When Sc$_3$ZnO (P6$_3$/m) is calculated with r²SCAN, the mean Bader charge (Sc) is 1.33 e, the mean Bader charge (Zn) is -2.40 e and the mean Bader charge (O) is -1.52 e.